{"compound": "ZnRb2Cl2F2", "space_group": "I4/mmm, tetragonal", "method": "r²SCAN", "effective mass of conduction electrons within the a–b plane [m0]": 0.60, "c-axis electron effective mass [m0]": 0.38}
{"compound": "CeNa2K2S4", "space_group": "C2/m, monoclinic", "method": "r2SCAN+rVV10", "electron effective mass me* along the b direction [m0]": 12}
{"compound": "C26H32N2", "space_group": "P-1, triclinic", "method": "r2SCAN+rVV10", "conduction-band effective mass at 6° from [101] [m0]": 0.99, "conduction-band effective mass at 18° from [10−1] [m0]": 5.3}
{"compound": "WTl2KCl8", "space_group": "P2/m, monoclinic", "method": "r2SCAN+U+rVV10", "me* (7° from [100]) [m0]": 1.3, "electron effective mass at 7° from c* [m0]": 4.8, "electron effective mass me* along the b direction [m0]": 6.0}
{"compound": "Mo2PrCsO8", "space_group": "Pccm, orthorhombic", "method": "r²SCAN", "me* along a [m0]": 1.6, "c-axis electron effective mass [m0]": 2.0, "electron effective mass me* along the b direction [m0]": 42}
{"compound": "C24H24N6O8S2Zn", "space_group": "P-1", "method": "r2SCAN+rVV10", "conduction-band effective mass at 10° from [101] [m0]": 3.2, "me* (30° from [100]) [m0]": 9.4, "conduction-band effective mass at 18° from [110] [m0]": 13}
{"compound": "C24H28Ni2", "space_group": "P-1", "method": "r2SCAN+rVV10", "me* (16° from [100]) [m0]": 1.0, "electron m* at 16° relative to the c axis [m0]": 3.4}
{"compound": "Eu(CH3ON)2(HCO2)3", "space_group": "C2", "method": "r²SCAN", "me* (3° from [100]) [m0]": 12, "electron effective mass me* along the b direction [m0]": 34}
{"compound": "Na2H2P2O7", "space_group": "Fddd, orthorhombic", "method": "r²SCAN", "electron effective mass me* along the b direction [m0]": 0.52, "me* along a [m0]": 0.54, "c-axis electron effective mass [m0]": 0.57}
{"compound": "AgK4CsP2", "space_group": "P63/mmc, hexagonal", "method": "r2SCAN+rVV10", "effective mass of conduction electrons within the a–b plane [m0]": 0.32, "c-axis electron effective mass [m0]": 0.20}
{"compound": "UCe2Se5", "space_group": "Pnma, orthorhombic", "method": "r2SCAN+rVV10", "electron effective mass me* along the b direction [m0]": 0.89, "me* along a [m0]": 1.6, "c-axis electron effective mass [m0]": 1.9}
{"compound": "Li3NdBi2S6", "space_group": "C2/m", "method": "r²SCAN", "me* (4° from [100]) [m0]": 0.42, "electron effective mass me* along the b direction [m0]": 0.44, "electron effective mass at 4° from c* [m0]": 4.0}